Simulation summary

gaseous Ge(Me-amd)2, name: bis(N,N'-dimethylacetamidinato)germanium by binary-encounter-Bethe (BEB) theory on G0W0 levels//ωB97X-D3(BJ) (remark: not checked against measurements) → peak position of the electron-impact ionization cross section 70 eV
gaseous BH3, name: borane by binary-encounter-Bethe (BEB) theory on G0W0 levels//ωB97X-D3(BJ) (remark: not checked against measurements) → peak position of the electron-impact ionization cross section 66 eV
gaseous SiCl(OH)3, name: chlorotrihydroxysilane by binary-encounter-Bethe (BEB) theory on G0W0 levels//ωB97X-D3(BJ) (remark: not checked against measurements) → peak position of the electron-impact ionization cross section 85 eV
gaseous AlF2, name: aluminium difluoride by binary-encounter-Bethe (BEB) theory on G0W0 levels//ωB97X-D3(BJ) (remark: not checked against measurements) → peak position of the electron-impact ionization cross section 94 eV
gaseous ZnH(SMe), name: hydrido(methanethiolato)zinc by binary-encounter-Bethe (BEB) theory on G0W0 levels//ωB97X-D3(BJ) (remark: not checked against measurements) → peak position of the electron-impact ionization cross section 70 eV
gaseous Te(CF3), name: (trifluoromethyl)tellurium by binary-encounter-Bethe (BEB) theory on G0W0 levels//ωB97X-D3(BJ) (remark: not checked against measurements) → peak position of the electron-impact ionization cross section 83 eV
gaseous SbH2(NEt2), name: (diethylamido)dihydridoantimony by binary-encounter-Bethe (BEB) theory on Hartree-Fock orbitals with an ωB97M-V threshold (remark: not checked against measurements) → peak position of the electron-impact ionization cross section 70 eV
gaseous SnCl2(PMe3), name: dichloro(trimethylphosphine)tin by binary-encounter-Bethe (BEB) theory on G0W0 levels//ωB97X-D3(BJ) (remark: not checked against measurements) → peak position of the electron-impact ionization cross section 64 eV
gaseous GaH(NMe2)2, name: bis(dimethylamido)hydridogallium by binary-encounter-Bethe (BEB) theory on G0W0 levels//ωB97X-D3(BJ) (remark: not checked against measurements) → peak position of the electron-impact ionization cross section 74 eV
gaseous SiH(SiH3)2, name: hydridobis(silyl)silicon by binary-encounter-Bethe (BEB) theory on G0W0 levels//ωB97X-D3(BJ) (remark: not checked against measurements) → peak position of the electron-impact ionization cross section 56 eV
gaseous BiOF, name: fluorooxobismuth by binary-encounter-Bethe (BEB) theory on G0W0 levels//ωB97X-D3(BJ) (remark: not checked against measurements) → peak position of the electron-impact ionization cross section 83 eV
gaseous ZnMe(OPh), name: methyl(phenoxo)zinc by binary-encounter-Bethe (BEB) theory on G0W0 levels//ωB97X-D3(BJ) (remark: not checked against measurements) → peak position of the electron-impact ionization cross section 78 eV
gaseous EtCHO, name: propanal by binary-encounter-Bethe (BEB) theory on G0W0 levels//ωB97X-D3(BJ) (remark: not checked against measurements) → peak position of the electron-impact ionization cross section 81 eV
gaseous GaMe2Cl, name: chlorodimethylgallium by binary-encounter-Bethe (BEB) theory on G0W0 levels//ωB97X-D3(BJ) (remark: not checked against measurements) → peak position of the electron-impact ionization cross section 72 eV
gaseous B(OEt)2, name: diethoxoboron by binary-encounter-Bethe (BEB) theory on G0W0 levels//ωB97X-D3(BJ) (remark: not checked against measurements) → peak position of the electron-impact ionization cross section 79 eV